1. HfO2 (space group Pca21), Sr on Hf's site next to Sr on Hf's site, charge -1, spin 1/2, about C1 symmetry, nucleus: Sr with 8 O at 2.31 to 3.12 Å, part of the defect, 3.35 Å from the atom with the most spin: PBEsol on HSE06 geometries (remark: the electron may be partly the host's own; the isotropic part lacks core polarization) isotropic ⁸⁷Sr hyperfine coupling constant 0.10 MHz, axial part (A∥ − A_iso)/2 of the ⁸⁷Sr hyperfine interaction -0.05 MHz